Simulation summary

Within r²SCAN+rVV10, Cs3Cu2Br5 (Pnma, orthorhombic) is found to have an elastic modulus c11 of 27.4 GPa, an elastic modulus c12 of 10.7 GPa, an elastic modulus c13 of 8.0 GPa, an elastic modulus c22 of 32.1 GPa, an elastic modulus c23 of 8.5 GPa and an elastic modulus c33 of 28.5 GPa.